{"compound": "rock-salt RbF", "space_group": "Fm-3m", "system": "(001) surface, 8.6 Å film", "method": "DFT (PBE)", "E_vac − E_VBM [eV]": 5.69}
{"compound": "Sn2Ge2C", "space_group": "Cm", "system": "(010) surface, 3.9 Å film", "method": "r2SCAN meta-GGA", "E_vac − E_VBM [eV]": 4.69}
{"compound": "CrCl3 (chromium(III) chloride)", "system": "sheet", "method": "DFT (PBE)", "E_vac − E_VBM [eV]": 6.54}
{"compound": "CaGaGeH", "space_group": "P3m1, #156", "system": "(11-20) surface plane, 4.2 Å slab", "method": "optB86b-vdW", "E_vac − E_VBM [eV]": 4.18}